Calculated properties

formula & system & theory & remark & result \\
\hline
4H-carborundum & $\mathrm{Ti_{Si}}$ defect, at the k site of Si, total magnetic moment 0 μ_B for q = 0 and 1 μ_B for q = -1 & r²SCAN & one charge would lose its carrier to a band; from an extrapolated curve; such barriers missed their lab check, and real ones can be far lower & nonradiative electron capture barrier in the Marcus approximation, charge state 0 before capture 0.15 eV \\
c-diindium trioxide & $\mathrm{Cr_{In}}$ defect, charge 0, spin 3/2, on the In site with 6 O at a mean 2.18 Å, about S6 symmetry, nucleus: In with 6 O at 2.13 to 2.24 Å, 3.81 Å from the atom with the most spin, mean of 6 alike & PBEsol on HSE06 geometries & the sign means little, as η is near 1 & NQCC of ¹¹⁵In 111 MHz \\
one Rh atom on a free-standing trigonal-prismatic (1H) MoS$_{2}$ monolayer missing one S atom from its upper face & - & HSE06+rVV10 on r2SCAN+rVV10 geometries & not checked against measurements & permeation barrier through the sheet from the upper side, relative to the adsorption site where the atom lands 5.01 eV; ΔE‡ for upward passage through the sheet, relative to the landing site on the lower face 3.18 eV \\
(0001)-oriented wurtzite-type AlN between B-terminated ZrB$_{2}$(0001) electrodes at zero bias & 8 cation planes in the film, lattice mismatch taken up by straining the AlB$_{2}$-type ZrB$_{2}$, sharp-interface monodomain model & PBEsol on r2SCAN+rVV10 geometries & not checked against measurements & internal electric field along the film normal (positive along the polarization) 7.6 MV/cm \\